Crystal & Symmetry & Functional & Heat of formation [eV per atom] \\
\hline
CoGe2 (cobalt digermanide) & I4/mmm, No. 139 & PBEsol & 0.1 \\